When Zn3WO6 (R3, rhombohedral) is calculated with r²SCAN (remark: with most of the surface rearranged), the crystal elongation from the Wulff construction is 1.
When Sc5Te6 (C2/m, monoclinic) is calculated with r2SCAN+rVV10, the crystal elongation from the Wulff construction is 1.01, the flatness of the crystal's equilibrium form is 1.01, the largest {hkl} Wulff area fraction is 61 %, the mean specific surface energy of the Wulff polyhedron is 0.527 J/m^2, the E_form (5 nm NP) is -1.286 eV atom⁻¹ and the sphericity (Wulff construction) is 0.83.
When W2Co21B6 (Fm-3m, cubic) is calculated with r²SCAN, the crystal elongation from the Wulff construction is 1, the flatness of the crystal's equilibrium form is 1, the mean specific surface energy of the Wulff polyhedron is 2.90 J/m^2, the E_form (5 nm NP) is 0.083 eV atom⁻¹ and the sphericity (Wulff construction) is 0.98.
When Fe2TeO6 (P42/mnm, tetragonal) is calculated with r²SCAN, the crystal elongation from the Wulff construction is 1.37, the flatness of the crystal's equilibrium form is 1, the mean specific surface energy of the Wulff polyhedron is 1.15 J/m^2, the E_form (5 nm NP) is -1.326 eV atom⁻¹ and the sphericity (Wulff construction) is 0.93.
We ran r²SCAN on Hf5ZrN5 (C2/m, monoclinic) and found that its crystal elongation from the Wulff construction is 1.01, its flatness of the crystal's equilibrium form is 1.018, its largest {hkl} Wulff area fraction is 32 %, its mean specific surface energy of the Wulff polyhedron is 1.74 J/m^2, its E_form (5 nm NP) is -1.546 eV atom⁻¹ and its sphericity (Wulff construction) is 0.83.
We ran r²SCAN on VNi5Cu2 (I4/mmm) and found that its crystal elongation from the Wulff construction is 1, its flatness of the crystal's equilibrium form is 1.2, its mean specific surface energy of the Wulff polyhedron is 2.276 J/m^2, its E_form (5 nm NP) is 0.107 eV atom⁻¹ and its sphericity (Wulff construction) is 0.94.
When half-Heusler LiInGe is calculated with r2SCAN+rVV10, the crystal elongation from the Wulff construction is 1, the flatness of the crystal's equilibrium form is 1, the mean specific surface energy of the Wulff polyhedron is 0.836 J/m^2, the E_form (5 nm NP) is -0.180 eV atom⁻¹ and the sphericity (Wulff construction) is 0.94.
When CdIn4Sb4Se (R3m, rhombohedral) is calculated with r2SCAN+rVV10, the crystal elongation from the Wulff construction is 1.03, the flatness of the crystal's equilibrium form is 1, the largest {hkl} Wulff area fraction is 51 %, the mean specific surface energy of the Wulff polyhedron is 0.52 J/m^2, the E_form (5 nm NP) is -0.143 eV atom⁻¹ and the sphericity (Wulff construction) is 0.906.
When ordered Ta0.5Nb0.5 (Cmmm, orthorhombic) is calculated with r²SCAN, the crystal elongation from the Wulff construction is 1.01, the flatness of the crystal's equilibrium form is 1, the mean specific surface energy of the Wulff polyhedron is 2.47 J/m^2, the E_form (5 nm NP) is 0.350 eV atom⁻¹ and the sphericity (Wulff construction) is 0.96.
When Sn2Sb2Te5 (P-3m1) is calculated with r2SCAN+rVV10, the crystal elongation from the Wulff construction is 1, the flatness of the crystal's equilibrium form is 2.14, the largest {hkl} Wulff area fraction is 51 %, the mean specific surface energy of the Wulff polyhedron is 0.27 J/m^2, the E_form (5 nm NP) is -0.120 eV atom⁻¹ and the sphericity (Wulff construction) is 0.82.
When ruarsite (RuAsS) (P21/c, monoclinic) is calculated with r2SCAN+rVV10, the crystal elongation from the Wulff construction is 1.02, the flatness of the crystal's equilibrium form is 1.28, the largest {hkl} Wulff area fraction is 32 %, the mean specific surface energy of the Wulff polyhedron is 1.53 J/m^2, the E_form (5 nm NP) is -0.423 eV atom⁻¹ and the sphericity (Wulff construction) is 0.901.
When InTaSe2 (P-6m2, hexagonal) is calculated with r2SCAN+rVV10 (remark: with most of the surface rearranged), the crystal elongation from the Wulff construction is 1, the flatness of the crystal's equilibrium form is 1.91, the mean specific surface energy of the Wulff polyhedron is 0.61 J/m^2 and the E_form (5 nm NP) is -0.623 eV atom⁻¹.
We ran r²SCAN on DyCd2 (P6/mmm, hexagonal) and found that its crystal elongation from the Wulff construction is 1, its flatness of the crystal's equilibrium form is 1.25, its mean specific surface energy of the Wulff polyhedron is 1.04 J/m^2, its E_form (5 nm NP) is -0.181 eV atom⁻¹, its sphericity (Wulff construction) is 0.95 and its area fraction of {0001} facets in the Wulff shape is 1.7 %.
We ran r2SCAN+rVV10 on Mo2Zn9Ga3 (P-3m1, trigonal) (remark: with most of the surface rearranged) and found that its crystal elongation from the Wulff construction is 1.08, its flatness of the crystal's equilibrium form is 1, its largest {hkl} Wulff area fraction is 46 %, its mean specific surface energy of the Wulff polyhedron is 1.60 J/m^2, its E_form (5 nm NP) is 0.084 eV atom⁻¹ and its sphericity (Wulff construction) is 0.94.
We ran r²SCAN on Sc2MnNi3 (P63/mmc, hexagonal) and found that its crystal elongation from the Wulff construction is 1, its flatness of the crystal's equilibrium form is 1.06, its mean specific surface energy of the Wulff polyhedron is 1.891 J/m^2, its E_form (5 nm NP) is -0.228 eV atom⁻¹ and its sphericity (Wulff construction) is 0.98.
We ran r²SCAN on Y2Pt5Ge3 (Ibam) and found that its crystal elongation from the Wulff construction is 1.02, its flatness of the crystal's equilibrium form is 1.04, its largest {hkl} Wulff area fraction is 30 %, its mean specific surface energy of the Wulff polyhedron is 1.111 J/m^2, its E_form (5 nm NP) is -0.778 eV atom⁻¹ and its sphericity (Wulff construction) is 0.94.
When Y2SbSe (Pmmn, orthorhombic) is calculated with r2SCAN+rVV10, the crystal elongation from the Wulff construction is 1, the flatness of the crystal's equilibrium form is 1.02, the mean specific surface energy of the Wulff polyhedron is 0.685 J/m^2, the E_form (5 nm NP) is -1.558 eV atom⁻¹ and the sphericity (Wulff construction) is 0.81.
When Ca6Cd2O (C2/m, monoclinic) is calculated with r2SCAN+rVV10, the crystal elongation from the Wulff construction is 1.03, the flatness of the crystal's equilibrium form is 1.01, the largest {hkl} Wulff area fraction is 22 %, the mean specific surface energy of the Wulff polyhedron is 0.697 J/m^2, the E_form (5 nm NP) is -0.699 eV atom⁻¹ and the sphericity (Wulff construction) is 0.96.
When Ni2BiS (Pmma, orthorhombic) is calculated with r2SCAN+rVV10, the crystal elongation from the Wulff construction is 1.32, the flatness of the crystal's equilibrium form is 2.72, the largest {hkl} Wulff area fraction is 57 %, the mean specific surface energy of the Wulff polyhedron is 0.49 J/m^2, the E_form (5 nm NP) is -0.161 eV atom⁻¹ and the sphericity (Wulff construction) is 0.74.
When CsAgSn3 (I4mm, tetragonal) is calculated with r2SCAN+rVV10, the crystal elongation from the Wulff construction is 1, the flatness of the crystal's equilibrium form is 1.08, the largest {hkl} Wulff area fraction is 39 %, the mean specific surface energy of the Wulff polyhedron is 0.52 J/m^2, the E_form (5 nm NP) is -0.053 eV atom⁻¹ and the sphericity (Wulff construction) is 0.96.
We ran r²SCAN on Hf4TlC3 (P63/mmc, hexagonal) and found that its crystal elongation from the Wulff construction is 1, its flatness of the crystal's equilibrium form is 1.06, its largest {hkl} Wulff area fraction is 42 %, its mean specific surface energy of the Wulff polyhedron is 2.078 J/m^2, its E_form (5 nm NP) is -0.664 eV atom⁻¹ and its sphericity (Wulff construction) is 0.90.
When LaCCl (C2/m, monoclinic) is calculated with r2SCAN+D4, the crystal elongation from the Wulff construction is 1, the flatness of the crystal's equilibrium form is 6.576, the largest {hkl} Wulff area fraction is 73 %, the mean specific surface energy of the Wulff polyhedron is 0.19 J/m^2, the E_form (5 nm NP) is -1.479 eV atom⁻¹ and the sphericity (Wulff construction) is 0.54.
When Ag2Te2S (C2/m) is calculated with r2SCAN+rVV10, the crystal elongation from the Wulff construction is 1.14, the flatness of the crystal's equilibrium form is 1.02, the largest {hkl} Wulff area fraction is 38 %, the mean specific surface energy of the Wulff polyhedron is 0.357 J/m^2, the E_form (5 nm NP) is 0.083 eV atom⁻¹ and the sphericity (Wulff construction) is 0.92.
We ran r2SCAN+rVV10 on TiAs (P63/mmc) and found that its crystal elongation from the Wulff construction is 1.2, its flatness of the crystal's equilibrium form is 1, its largest {hkl} Wulff area fraction is 44 %, its mean specific surface energy of the Wulff polyhedron is 1.507 J/m^2, its E_form (5 nm NP) is -0.876 eV atom⁻¹ and its sphericity (Wulff construction) is 0.94.